Simulation summary

When the reaction SiCl4* → SiCl3* + Cl* on Si-terminated CoSi2(111) precovered with 1.3 iPr-amd per nm² (1.49 nm² cell, iPr-amd: N,N'-diisopropylacetamidinate) is calculated with rev-vdW-DF2 (remark: the saddle is mainly another motion than the bond's breaking), the breaking Cl-Si bond distance at the TS is 2.13 Å, the imaginary frequency of the transition state (magnitude, rigid slab) is 54 1/cm, the net Bader charge on the adsorbate in the activated complex is -0.56 e and the change in forward activation energy on including zero-point energy is -0.03 eV.